DFT results

tetragonal ErRh₂B₂C in I4/mmm by r2SCAN meta-GGA => elongation of the equilibrium shape 1.13, flatness of the equilibrium shape 1, mean surface energy of the equilibrium shape 1.84 J/m², formation energy of a 5 nm particle -0.495 eV per atom, sphericity of the equilibrium shape 0.95
Ga-doped Si with a doping level of 10^19.83 cm⁻³ and a growth temperature of 1100 °C by VASP (PBEsol with hybrid band edges) => log10 of the holes per cm³ 19.83, acceptor level 0.0431 eV